ilmenite-type ZnSnO3 (R-3)
functional: DFT-PBEsol
harmonic mean of the directional hole effective masses: 2.528 m_e
maximum phonon frequency at Γ (simulation cell): 605.7 cm^-1